First-principles data

Task: estimate the DFT-r2SCAN result for a neutral Mg vacancy (site 2 of 4) in Mg4CdZn3O8 [Pm] (32-atom cell).
Answer: calculated widest gap in the density of states around E_F 1.694 eV and calculated energy gap between occupied and unoccupied states 0.087 eV

Q: What does DFT-PBEsol give for a (100)-oriented slab of Hf2TaSi2 (about 14 Å thick (on the ordered crystal's own axes), with Ti for the outermost Hf)?
A: The workfunction is 4.19 eV.

Task: estimate the r2SCAN+SOC result for WP2 [C2/m] (remark: doubtful: it includes the strain energy of another functional's geometry).
Answer: enthalpy of formation -0.36 eV per atom

Q: What does DFT-PBEsol give for Sc substituting for Hg in HgTe [P3221] (1 in 12) (remark: doubtful)?
A: The energy of substitution is -1.84 eV.

Q: What does DFT-r2SCAN give for YPd2Sn2 [P4/nmm]?
A: The D(E) averaged from about 0.2 eV below to about 0.2 eV above E_F is 0.492 states/eV per atom.

Q: What does PET-OMat-S (machine-learned potential) give for the (10-11) surface plane of Ag2Cu3 [R-3m] (9.4 Å film)?
A: The surface energy σ is 0.99 J m⁻².

Q: What does GW (G0W0 from r2SCAN) give for a neutral strontium self-interstitial (Sr_i) in ordered Sr0.5Ca0.5Ga2O4 [Imm2] (28-atom cell)?
A: The calculated widest gap in the density of states around E_F is 4.416 eV and the calculated energy gap between occupied and unoccupied states is 4.416 eV.

Q: What does DFT-PBEsol give for the (010) surface plane of Th2Al2C3 [Pnnm] (11.5 Å film)?
A: The surface energy σ is 2.17 J m⁻².

Task: estimate the DFT-r2SCAN result for neutral nitrogen at an interstitial site (N_i) in LaPd6Cu6 [C2/m] (26-atom cell).
Answer: D(E) averaged from about 0.4 eV below to about 0.4 eV above E_F 0.387 states/eV per atom

Q: What does DFT-PBEsol give for the (100) surface plane of ScMn2Al5 [I4/mmm] (3.9 Å film)?
A: The workfunction is 4.14 eV.

Task: estimate the DFT-r2SCAN result for ordered MgSe0.4S0.4Te0.2 [Cm].
Answer: direction-averaged hole mass m_h (harmonic mean) 0.788 m_e and mixing energy relative to Mg5Se4Te and Mg5S4Te in the I4/m structure 5.262 meV/atom

Task: estimate the DFT-PBEsol result for a neutral carbon-on-nitrogen antisite defect (CN) (site 2 of 3) in TaMo3CN3 [P3m1] (32-atom cell, from the pure elements).
Answer: formation energy 0.92 eV